Simulation summary

crystal  space group  case  theory  remark  result
Fe2Co3PdNi2  Cmmm  -  PBEsol+DMFT  -  max. long-lived d moment (PM state) 2.386 μB; maximum short-time (τ = 0) d-shell moment 2.672 μB
MnRu4Si3  I4/mmm, no. 139  -  PBEsol+DMFT  -  max. long-lived d moment (PM state) 3.314 μB; maximum short-time (τ = 0) d-shell moment 3.525 μB
Zr2MnZn  P4/mmm  at 5 GPa  PBEsol+DMFT  -  max. long-lived d moment (PM state) 0.540 μB; maximum short-time (τ = 0) d-shell moment 1.995 μB; quasiparticle mass enhancement 1/Z 1.298
Heusler TiCo2Al  Fm-3m  -  PBEsol+DMFT  -  max. long-lived d moment (PM state) 0.339 μB; maximum short-time (τ = 0) d-shell moment 1.581 μB; quasiparticle mass enhancement 1/Z 1.639
CaCs2Mn2Te4  C2/m, no. 12  -  PBEsol+DMFT  not the ground state  max. long-lived d moment (PM state) 4.808 μB; maximum short-time (τ = 0) d-shell moment 4.828 μB
CrPdS4  P2/m, no. 10  -  PBEsol+DMFT  -  max. long-lived d moment (PM state) 2.771 μB; maximum short-time (τ = 0) d-shell moment 3.088 μB
Ta5Mn4Ni  P4/mmm  at 16 GPa  PBEsol+DMFT  -  max. long-lived d moment (PM state) 0.155 μB; maximum short-time (τ = 0) d-shell moment 1.734 μB; quasiparticle mass enhancement 1/Z 1.206
CoHgS2  P6_3/mmc, no. 194  -  PBEsol+DMFT  -  max. long-lived d moment (PM state) 0.146 μB; maximum short-time (τ = 0) d-shell moment 1.353 μB; quasiparticle mass enhancement 1/Z 1.176